When a neutral germanium-site vacancy (next to 2 S and 1 Te) in a sheet of Ge₄S₂SeTe (32-atom cell, μi = μi(pure element)) is calculated with DFT-PBEsol (remark: doubtful), the energy of formation is 0.58 eV.
When a neutral selenium-site vacancy in Zn₃SSeTe [P3m1, No. 156] (24-atom cell, μi = μi(pure element)) is calculated with DFT-PBE (remark: doubtful: it includes the strain energy of another functional's geometry), the energy of formation is 3.03 eV.
When a neutral Y vacancy in YIr2Si2 [I4/mmm] (25-atom cell, from the pure elements) is calculated with PET-MAD-S 1.6 (machine-learned potential), the energy of formation is 4.18 eV.
When a neutral zinc-site vacancy in InScZnO₄ [R3m, No. 160] (28-atom cell, μi = μi(pure element)) is calculated with SevenNet-l3i5+D3(BJ) (machine-learned potential), the energy of formation is 5.44 eV.